First-principles data

Calculations on Cd substituting for In (site 2 of 4) in In4NAs3 (space group P21) (1 in 16) with HSE06 yield a theoretical HOMO-LUMO gap of 0.000 eV.